Sr5V3O12F [P63/m], F on O's site, site 12i at 0.09 0.34 0.57 by DD-RSH-CAM => transition level above valence band (+1/0) 3.88 eV, transition level below conduction band (+1/0) 4.05 eV
CuGaTeS [Cc], F_S by r2SCAN with HSE06 band edges => transition level above valence band (+1/-1) 0.84 eV, transition level below conduction band (+1/-1) 0.79 eV
bytízite (Cu3SbSe3), Cu_i by HSE06 => transition level above valence band (+1/-1) 1.04 eV, transition level below conduction band (+1/-1) 0.28 eV
CaIn2S4 (calcium indium sulfide) [Cccm], H_i by DD-RSH-CAM => transition level above valence band (+1/-1) 2.70 eV, transition level below conduction band (+1/-1) 0.90 eV
tetragonal yttrium niobate [I41/a], Y_Nb by r2SCAN with HSE06 band edges (remark: further charges may be stable) => transition level above valence band (+1/-1) 1.05 eV, transition level below conduction band (+1/-1) 4.40 eV
Ba2In5P5 (barium indium phosphide) [Pnma], H_i by HSE06 => transition level above valence band (+1/-1) 0.16 eV, transition level below conduction band (+1/-1) 0.69 eV
ErMoO4Cl [C2/m], V_Cl by HSE06 (remark: further charges may be stable; 4f levels left out) => transition level above valence band (+1/0) 3.10 eV, transition level below conduction band (+1/0) 0.66 eV
As2Se2S [C2/m], Se_i by HSE06 (remark: further charges may be stable) => transition level above valence band (+4/+2) 0.02 eV, transition level below conduction band (+4/+2) 1.09 eV, transition level above valence band (+2/0) 0.28 eV, transition level below conduction band (+2/0) 0.83 eV
BaAg2MgV2O8 [P-3], Vac_V by r2SCAN with HSE06 band edges => transition level above valence band (0/-1) 1.97 eV, transition level below conduction band (0/-1) 2.45 eV, transition level above valence band (-1/-2) 2.23 eV, transition level below conduction band (-1/-2) 2.19 eV, transition level above valence band (-2/-3) 2.39 eV, transition level below conduction band (-2/-3) 2.04 eV
LiN3 (lithium azide) [C2/m], P_N, site 2d at 0 0.5 0.5 by r2SCAN with HSE06 band edges => transition level above valence band (+1/0) 1.22 eV, transition level below conduction band (+1/0) 3.80 eV, transition level above valence band (0/-1) 2.82 eV, transition level below conduction band (0/-1) 2.20 eV, transition level above valence band (-1/-2) 4.33 eV, transition level below conduction band (-1/-2) 0.69 eV
ferroelectric orthorhombic hafnium dioxide, Ta_Hf–Sc_Hf complex by r²SCAN (remark: some electrons of Sc_Hf–Ta_Hf(-4) may be the host's own; some electrons of Sc_Hf–Ta_Hf(-5) may be the host's own; Sc_Hf–Ta_Hf(-5) may not be converged) => transition level above valence band (-4/-5) 4.87 eV
SrZnPF [P4/nmm], C_P by HSE06 (remark: further charges may be stable) => transition level above valence band (0/-1) 0.56 eV, transition level below conduction band (0/-1) 1.15 eV